DFT results

YSeF in P-6m2, temperature: 300, bands: hse06, carriers: holes, doping: 19 / AMSET (r2SCAN's bands fitted to HSE06's, with spin-orbit coupling) / AMSET hole drift mobility at T = 300 K 20 cm² V⁻¹ s⁻¹ / hole mobility μ$_h$ at 300 K along the second-highest-mobility axis (AMSET) 26 cm² V⁻¹ s⁻¹ / polar optical phonon (POP) fraction of intrinsic hole scattering at 300 K 89 % / hole POP scattering rate at 300 K (undoped crystal) 96.3 per ps / hole drift mobility μ computed using AMSET at a carrier density of 10¹⁹ cm⁻³ and 300 K 28 cm² V⁻¹ s⁻¹ / σ (p = 10¹⁹ cm⁻³, 300 K, AMSET) 45 S/cm
KSbS$_2$ in C2/c, no. 15, temperature: 300, bands: hse06, carriers: holes, doping: 19 / AMSET (r2SCAN's bands fitted to HSE06's, with spin-orbit coupling) / AMSET hole drift mobility at T = 300 K 9 cm² V⁻¹ s⁻¹ / hole mobility μ$_h$ at 300 K along the second-highest-mobility axis (AMSET) 9 cm² V⁻¹ s⁻¹ / polar optical phonon (POP) fraction of intrinsic hole scattering at 300 K 100 % / hole POP scattering rate at 300 K (undoped crystal) 209.7 per ps / hole drift mobility μ computed using AMSET at a carrier density of 10¹⁹ cm⁻³ and 300 K 14 cm² V⁻¹ s⁻¹ / σ (p = 10¹⁹ cm⁻³, 300 K, AMSET) 23 S/cm
AlCaSiH in P3m1, no. 156, temperature: 300, bands: hse06, carriers: holes, doping: 19 / AMSET without the carriers' screening of phonons (r2SCAN's bands fitted to HSE06's, with spin-orbit coupling) / AMSET hole drift mobility at T = 300 K 153 cm² V⁻¹ s⁻¹ / hole mobility μ$_h$ at 300 K along the second-highest-mobility axis (AMSET) 157 cm² V⁻¹ s⁻¹ / polar optical phonon (POP) fraction of intrinsic hole scattering at 300 K 88 % / hole POP scattering rate at 300 K (undoped crystal) 22.8 per ps / hole drift mobility μ computed using AMSET at a carrier density of 10¹⁹ cm⁻³ and 300 K 90 cm² V⁻¹ s⁻¹ / σ (p = 10¹⁹ cm⁻³, 300 K, AMSET) 144 S/cm